Na3As-type Na₃P; phonons at Γ and the response to a field (r2SCAN); static permittivity, as AMSET was given it: 12.3; polar phonon's effective energy: 29 meV
trigonal Mg₃Sb₂, temperature: 900, bands: hse06, carriers: holes, doping: 19; phonons at Γ and the response to a field (r2SCAN+rVV10); static permittivity, as AMSET was given it: 25.2; polar phonon's effective energy: 26 meV
AlSe (P6₃/mmc), temperature: 600, bands: hse06, carriers: holes, doping: 19; phonons at Γ and the response to a field (r2SCAN+rVV10); static permittivity, as AMSET was given it: 7.6; polar phonon's effective energy: 43 meV
Sn₂Ca₆NF (Fm3̄m), temperature: 600, bands: hse06, carriers: holes, doping: 19; phonons at Γ and the response to a field (r2SCAN); static permittivity, as AMSET was given it: 28.5; polar phonon's effective energy: 25 meV
CdBeGe₂P₄ (I4̄); phonons at Γ and the response to a field (r2SCAN+rVV10); static permittivity, as AMSET was given it: 12.1; polar phonon's effective energy: 45 meV
La₂PbTe₄ (C2/m); phonons at Γ and the response to a field (r2SCAN+rVV10); static permittivity, as AMSET was given it: 23.5; polar phonon's effective energy: 16 meV
ordered Cs₀.₅K₀.₅BH₄ (R3̄m); phonons at Γ and the response to a field (r2SCAN); static permittivity, as AMSET was given it: 4.7; polar phonon's effective energy: 32 meV
Ag₂GeSe₂S (Cmc2₁); phonons at Γ and the response to a field (r2SCAN+rVV10); static permittivity, as AMSET was given it: 11.8; polar phonon's effective energy: 21 meV
Sr2Ti3O8 (C2/m); phonons at Γ and the response to a field (r2SCAN+U); static permittivity, as AMSET was given it: 45.5; polar phonon's effective energy: 69 meV
CdGeAsP (I212121); phonons at Γ and the response to a field (r2SCAN); static permittivity, as AMSET was given it: 14.8; polar phonon's effective energy: 30 meV
ScAgSe₂ (P3̄m1); phonons at Γ and the response to a field (r2SCAN); static permittivity, as AMSET was given it: 23.4; polar phonon's effective energy: 25 meV
PbZrO4 (P2/c), temperature: 900, bands: hse06, carriers: electrons, doping: 19; phonons at Γ and the response to a field (r2SCAN); static permittivity, as AMSET was given it: 22.0; polar phonon's effective energy: 68 meV
defect chalcopyrite Ga₂HgTe₄; phonons at Γ and the response to a field (r2SCAN+rVV10); static permittivity, as AMSET was given it: 13.8; polar phonon's effective energy: 15 meV
CuNa₃Te₂ (Pnma), temperature: 600, bands: hse06, carriers: electrons, doping: 19; phonons at Γ and the response to a field (r2SCAN+rVV10); static permittivity, as AMSET was given it: 9.4; polar phonon's effective energy: 21 meV
CuLaBaS₃ (Pnma); phonons at Γ and the response to a field (r2SCAN); static permittivity, as AMSET was given it: 16.1; polar phonon's effective energy: 31 meV
HfGeO₄ (I4₁/a); phonons at Γ and the response to a field (r2SCAN+rVV10); static permittivity, as AMSET was given it: 16.1; polar phonon's effective energy: 70 meV
kesterite ZnCu₂GeS₄, temperature: 300, bands: hse06, carriers: electrons, doping: 19; phonons at Γ and the response to a field (r2SCAN); static permittivity, as AMSET was given it: 10.4; polar phonon's effective energy: 38 meV
Ca₂BiO₆As (Cmc2₁); phonons at Γ and the response to a field (r2SCAN); static permittivity, as AMSET was given it: 11.8; polar phonon's effective energy: 51 meV
Sr₂P₂Se₆ (P2₁/c); phonons at Γ and the response to a field (r2SCAN+rVV10); static permittivity, as AMSET was given it: 9.2; polar phonon's effective energy: 19 meV
CuKS (Pnma); phonons at Γ and the response to a field (r2SCAN); static permittivity, as AMSET was given it: 5.9; polar phonon's effective energy: 18 meV
arsenopyrite-type RuSbTe; phonons at Γ and the response to a field (r2SCAN+rVV10); static permittivity, as AMSET was given it: 26.4; polar phonon's effective energy: 30 meV
K₈As₂Te (R3̄m), temperature: 600, bands: hse06, carriers: electrons, doping: 19; phonons at Γ and the response to a field (r2SCAN+rVV10); static permittivity, as AMSET was given it: 9.2; polar phonon's effective energy: 15 meV
alpha-Bi₂Te₃, temperature: 300, bands: hse06, carriers: holes, doping: 19; phonons at Γ and the response to a field (r2SCAN+D4); static permittivity, as AMSET was given it: 73.4; polar phonon's effective energy: 16 meV
PbCuAsO4 (P2/c), temperature: 600, bands: hse06, carriers: electrons, doping: 19; phonons at Γ and the response to a field (r2SCAN+U+rVV10); static permittivity, as AMSET was given it: 11.1; polar phonon's effective energy: 33 meV